DFT (PBEsol) run on orthorhombic intermetallic AlAgCu [Imma] finished: enthalpy of formation = 0.06 eV/atom
PET-OMat-S (machine-learned potential) run on trigonal WSi2C3 [P3m1] finished: enthalpy of formation = 0.06 eV/atom